| compound | symmetry | functional | remark | energy of mixing from H2InI5 and H2InBr5 in the P1 structure [meV/atom] |
|---|---|---|---|---|
| H2InI3Br2 | P1 | LDA | doubtful: it includes the strain energy of another functional's geometry | 12.79 |